Calculated properties

Ca<sub>3</sub>MgP [P2<sub>1</sub>/m] / r²SCAN+rVV10 / incompressibility: 32 GPa
Nb<sub>5</sub>Al [Cmmm] / r2SCAN / incompressibility: 167 GPa